Ga2PtY5 (space group I4/mcm)
functional: r²SCAN
mean Bader charge on yttrium atoms: 1.41 e
mean Bader charge on platinum atoms: -3.12 e
mean Bader charge on gallium atoms: -1.98 e

CsAgAl2Br8 (space group P-3)
functional: r2SCAN+rVV10
mean Bader charge on cesium atoms: 0.87 e
mean Bader charge on silver atoms: 0.56 e
mean Bader charge on aluminum atoms: 2.36 e
mean Bader charge on bromine atoms: -0.77 e

La2Pd4SnP3 (space group P-4m2)
functional: r²SCAN
mean Bader charge on lanthanum atoms: 1.63 e
mean Bader charge on palladium atoms: -0.46 e
mean Bader charge on tin atoms: 0.45 e
mean Bader charge on phosphorus atoms: -0.63 e

AgMnCl4 (space group C2/c)
functional: r2SCAN+U+rVV10
mean Bader charge on silver atoms: 0.65 e
mean Bader charge on manganese atoms: 1.58 e
mean Bader charge on chlorine atoms: -0.56 e

Sr2Ir3CuSn4 (space group P-4m2)
functional: r²SCAN
mean Bader charge on strontium atoms: 1.43 e
mean Bader charge on iridium atoms: -1.39 e
mean Bader charge on copper atoms: -0.20 e
mean Bader charge on tin atoms: 0.38 e

La4CoIn12 (space group Im-3m)
functional: r²SCAN
mean Bader charge on lanthanum atoms: 1.26 e
mean Bader charge on cobalt atoms: -0.41 e
mean Bader charge on indium atoms: -0.39 e

CrKO6Te (space group P312)
functional: r²SCAN
mean Bader charge on potassium atoms: 0.91 e
mean Bader charge on chromium atoms: 2.19 e
mean Bader charge on tellurium atoms: 3.38 e
mean Bader charge on oxygen atoms: -1.08 e

TaAl2 (space group Cmcm)
functional: r²SCAN
mean Bader charge on tantalum atoms: -0.68 e
mean Bader charge on aluminum atoms: 0.34 e

MgIn (space group Cm)
functional: r²SCAN
mean Bader charge on magnesium atoms: 1.36 e
mean Bader charge on indium atoms: -1.36 e

C3Mo2Pr2 (space group P2_1/c)
functional: r²SCAN
mean Bader charge on praseodymium atoms: 1.46 e
mean Bader charge on molybdenum atoms: 0.98 e
mean Bader charge on carbon atoms: -1.63 e

BaS4Sb2 (space group P2_1/c)
functional: r2SCAN+rVV10
mean Bader charge on barium atoms: 1.52 e
mean Bader charge on antimony atoms: 1.25 e
mean Bader charge on sulfur atoms: -1.01 e

NiO2Se (space group P1)
functional: r2SCAN+U
mean Bader charge on nickel atoms: 1.17 e
mean Bader charge on selenium atoms: 1.05 e
mean Bader charge on oxygen atoms: -1.11 e

YGaSi (space group Imma)
functional: r²SCAN
mean Bader charge on yttrium atoms: 1.62 e
mean Bader charge on gallium atoms: -0.71 e
mean Bader charge on silicon atoms: -0.91 e

ordered NaI0.8Br0.2 (space group I4/mmm)
functional: r2SCAN+rVV10
mean Bader charge on sodium atoms: 0.87 e
mean Bader charge on iodine atoms: -0.86 e
mean Bader charge on bromine atoms: -0.89 e

Li2B12H12 (space group P21/c)
functional: r²SCAN
mean Bader charge on lithium atoms: 0.91 e
mean Bader charge on boron atoms: 0.50 e
mean Bader charge on hydrogen atoms: -0.65 e

FePd14Al (space group P4/mmm)
functional: r²SCAN
mean Bader charge on iron atoms: 0.88 e
mean Bader charge on palladium atoms: -0.20 e
mean Bader charge on aluminum atoms: 1.86 e

In5Pd3Sr2 (space group Cmc2_1)
functional: r²SCAN
mean Bader charge on strontium atoms: 1.34 e
mean Bader charge on palladium atoms: -1.03 e
mean Bader charge on indium atoms: 0.08 e

I4Na2Sr (space group Imma)
functional: r2SCAN+rVV10
mean Bader charge on sodium atoms: 0.87 e
mean Bader charge on strontium atoms: 1.55 e
mean Bader charge on iodine atoms: -0.82 e

Ag3Co2Cl8 (space group C2/m)
functional: r2SCAN+U
mean Bader charge on silver atoms: 0.72 e
mean Bader charge on cobalt atoms: 1.24 e
mean Bader charge on chlorine atoms: -0.58 e

Au2BaTe2 (space group I4_1/amd)
functional: r2SCAN+rVV10
mean Bader charge on barium atoms: 1.44 e
mean Bader charge on gold atoms: -0.25 e
mean Bader charge on tellurium atoms: -0.48 e

Cd3Tb (space group P6_3/mmc)
functional: r²SCAN
mean Bader charge on terbium atoms: 1.43 e
mean Bader charge on cadmium atoms: -0.48 e

Ag3AlSe3 (space group P21/c)
functional: r2SCAN+rVV10
mean Bader charge on silver atoms: 0.29 e
mean Bader charge on aluminum atoms: 2.21 e
mean Bader charge on selenium atoms: -1.03 e

HNRa2 (space group P-3m1)
functional: r2SCAN+rVV10
mean Bader charge on radium atoms: 1.30 e
mean Bader charge on nitrogen atoms: -1.83 e
mean Bader charge on hydrogen atoms: -0.76 e

C2CrKO6 (space group R-3)
functional: r2SCAN+U
mean Bader charge on potassium atoms: 0.89 e
mean Bader charge on chromium atoms: 1.98 e
mean Bader charge on carbon atoms: 2.38 e
mean Bader charge on oxygen atoms: -1.27 e